- hexagonal scandium monoxide (ScO) (P6<sub>3</sub>/mmc), chlorine on the oxygen site (Cl<sub>O</sub>), 1/18 substitution: PBEsol substitution energy 5.34 eV
- triclinic Ga<sub>2</sub>Al<sub>3</sub>N<sub>2</sub>P<sub>3</sub> (P1), silicon on the aluminum site (Si<sub>Al</sub>) (site 2 of 3), 1/9 substitution: SCAN+rVV10 (remark: doubtful: it includes the strain energy of another functional's geometry) substitution energy 1.47 eV
- 1T-silicon ditelluride (P-3m1), arsenic on the tellurium site (As<sub>Te</sub>), 1/36 substitution: r²SCAN+D3(BJ) substitution energy 0.61 eV
- VPt14Zn (P4/mmm), Au substituting for Pt (site 1 of 5), 1 in 28: PET-OMat-S (machine-learned potential) substitution energy 0.11 eV
- orthorhombic ordered Si<sub>0.5</sub>Ge<sub>0.25</sub>Sn<sub>0.25</sub> (Pmm2), arsenic on the tin site (As<sub>Sn</sub>) (next to 2 Ge and 2 Sn), 1/8 substitution: optPBE-vdW (remark: doubtful: it includes the strain energy of another functional's geometry) substitution energy 0.02 eV
- orthorhombic iron(II,III) oxide (Fe<sub>3</sub>O<sub>4</sub>) (Amm2), rhenium on the iron site (Re<sub>Fe</sub>) (site 1 of 2), 1/18 substitution: r2SCAN (remark: doubtful: the cells may differ in a second way, such as a distortion that only some of them made, so their differences needn't come from the stated change) substitution energy 2.18 eV
- Ba3YSb3 (C2/c), Rb substituting for Ba (4-fold site), 1 in 12: LDA (remark: doubtful: it includes the strain energy of another functional's geometry) substitution energy 1.57 eV
- rhombohedral ordered Ga<sub>0.8</sub>Al<sub>0.2</sub>P<sub>0.2</sub>Sb<sub>0.8</sub> (R3m), cadmium on the gallium site (Cd<sub>Ga</sub>) (site 3 of 4), 1/12 substitution: r²SCAN+SOC (remark: doubtful: it includes the strain energy of another functional's geometry) substitution energy 0.77 eV